Calculated properties

At the HSE06 + transition-state theory with r²SCAN prefactors level, hydrogen interstitial in a-InGaZnO4 (independent structural model 4 with 168 atoms) (remark: a learned potential made the glass; the activation energy is too high, to judge by measurements) shows a log10 of the defect diffusion coefficient in cm²/s for charge state +1 at 100 °C of -18.9, a log10 of the defect diffusion coefficient in cm²/s for charge state +1 at 200 °C of -15.0, a log10 of the defect diffusion coefficient in cm²/s for charge state +1 at 300 °C of -12.5 and a log10 of the defect diffusion coefficient in cm²/s for charge state +1 at 400 °C of -10.7.